* W(110) (clean surface), C atom (bonded to 2 H, N and C, and to W of the surface) of intact adsorbed Hf(NEtMe)4, adsorbed at an areal density of 0.67/nm²: RPBE ΔSCF on r2SCAN+rVV10 geometries (remark: its lab check passed, but had no case like this) C 1s binding energy (referenced to the Fermi level, calibrated to one measured line) 285.57 eV
* amorphous Al2O3 film on amorphous In3GaZn2O8, Ga atom (bonded to 1 N at 1.91 Å and 4 O at 1.93 to 2.11 Å; bonded to the added N; 0.9 Å into the amorphous In3GaZn2O8 from the interface) at an O vacancy with added N (charge -1; 0.1 Å into the amorphous In3GaZn2O8 from the interface) in a stack: PBEsol ΔSCF on HSE06 geometries (remark: atoms' shifts narrowly missed their lab check; one small model of the interface) Ga 2p core-electron binding energy shift (ΔCEBE), zeroed at the interior average of the amorphous In3GaZn2O8 film without the defect -0.14 eV, Ga 2p ΔBE (initial-state part, ref. mean BE inside a-In3GaZn2O8 without the defect) -0.08 eV, final-state relaxation component of the gallium 2p photoemission shift from the average line inside the amorphous In3GaZn2O8 before the defect is introduced -0.06 eV
* pristine α-Al2O3(0001), F atom (in F3S; bonded to S; F-S 1.60 Å) of reacted SF4 (split into F3S (on O) and F (on Al)), adsorbed at an areal density of 0.73/nm²: r2SCAN ΔSCF on r2SCAN+rVV10 geometries (remark: not checked against measurements; other products may be lower) F 1s CLS relative to gas-phase SF4 (F bonded to S, averaged over 4 atoms) -1.88 eV, initial-state contribution to the F 1s core-level shift relative to F bonded to S in gaseous SF4, a mean over 4 such atoms -0.36 eV, final-state component of the F 1s core-level shift (CLS) vs. F bonded to S in gas-phase SF4, mean of 4 such atoms -1.52 eV
* amorphous oxide with a metal composition of In:Ga:Zn = 5:1:6, Zn atom (bonded to 5 O at 2.00 to 2.17 Å), undefected host, quenched structure no. 5: LAK on r2SCAN geometries (remark: such values missed their lab check; a learned potential made the glass; the sign means little, as η is near 1) electric quadrupole interaction constant C_Q(⁶⁷Zn) 21.5 MHz
* C (carbon) [No. 227], substitutional magnesium impurity paired with a hydrogen interstitial, net magnetization 2 μB (q = +1), 1 μB (q = 0): r²SCAN (remark: this method missed its lab check) E(+/0) - E_VBM 0.78 eV, E_CBM - E(+/0) 3.58 eV
* α-cristobalite SiO2(101) with a single-silanol density of 4.9 nm⁻², reaction Al-O-H* + GaMe3 → Al-O-GaMe2* + CH4 (next cycle's ligand exchange; following O-H* + AlMe3 → O-AlMe2* + CH4 and then O-AlMe2* + H2O → O-AlMe(OH)* + CH4 and then O-AlMe(OH)* + H2O → O-Al(OH)2* + CH4; the grafted Al is bonded to one O and one OH of the surface), simulation cell of area 1.63 nm²: r2SCAN+rVV10 (remark: the reference surface relaxed to a lower form; the starting fragment isn't quite the equation's) top of the slab's occupied states referenced to vacuum after the step once any gaseous product has left -6.75 eV, slab LUMO energy relative to vacuum after the reaction step (any gaseous product removed) -1.17 eV, outward dipole moment change Δμ per cell after the reaction step, relative to the surface before it, excluding any gas-phase product 0.13 e Å
* Ti(CH3C(CH3)O) on the Si/Ti-terminated Ti5Si3(0001) surface: rev-vdW-DF2 minimum Ti-Ti bond length between adsorbate and surface 2.56 Å, nearest-neighbour Ti_ads–Si_surf distance 2.56 Å, nearest-neighbour C_ads–Ti_surf distance 2.31 Å, nearest-neighbour H_ads–Ti_surf distance 2.09 Å, nearest-neighbour O_ads–Ti_surf distance 2.02 Å, C–C bond length in the adsorbate 1.53 Å
* amorphous In-Ga-Zn oxide (In:Ga:Zn = 5:1:3), O atom (bonded to 3 In and 1 Zn; to 2 In and 1 Zn without the defect; 2.77 Å from the defect) at an O vacancy holding one H (charge +1; as H on metal; the missing O was bonded to 2 In and 2 Zn; nearest metals In at 1.9 Å, Zn at 2.0 Å, Zn at 2.4 Å, In at 2.6 Å and Ga at 3.5 Å): LAK on r2SCAN geometries (remark: such values missed their lab check; a learned potential made the glass) ¹⁷O quadrupolar coupling constant C_Q 1.87 MHz
* a-InGaZnO4 (cooling rate 270 K/ps), hydroxyl's H at interstitial H (charge +1): LAK on r2SCAN geometries (remark: such values missed their lab check, which had only other elements; a learned potential made the glass; some sites include a lasting rearrangement of the glass) site-averaged ²H NMR quadrupolar coupling magnitude C_Q (36 sites) 0.247 MHz, min abs(C_Q) for ²H over 36 sites 0.124 MHz, max abs(C_Q) for ²H over 36 sites 0.307 MHz, 1σ width of the distribution of ²H quadrupolar coupling (C_Q) magnitudes over 36 sites 0.048 MHz, absolute ²H quadrupole coupling constant C_Q, averaged over the 7 sites where the attached O is coordinated by 2 In and 1 Zn 0.255 MHz
* Ru(0001) (clean), band of the symmetric W-F stretch of F bonded to W (one mode per cell) at the reacting site after the step WF5* → WF4* + F* (earlier: WF6 dissociates at its bond to F), simulation cell of 1.0 nm²: r2SCAN+rVV10 (remark: the product may have lower forms) average interatomic distance in the bonds that stretch 1.847 Å, Cartesian spring constant between the bonded atoms along the internuclear axis 27.5 eV/Å²
* fivefold site of FeF3(01-12), reaction Fe* + 3 F* + 3 Hhfac(g) → Fe vacancy + Fe(hfac)3(g) + 3 HF(g) at a top Fe atom (originally bonded to 5 F), cell area 1.33 nm²: HSE06-D3(BJ)//r2SCAN+rVV10 (remark: r2SCAN+rVV10 missed its lab check on which materials etch; another spin state is close in energy) ΔE_overall per atom removed 2.92 eV
* TS of the protolysis MoCl4(g) + CH3SH(g) → Mo(CH3S)Cl3(g) + HCl(g), reaction in the triplet state: ωB97X-D3(BJ) imaginary frequency magnitude 729 cm^-1, net Hirshfeld charge on the first reactant moiety -0.15 e, total spin population on the atoms of the first reactant 1.96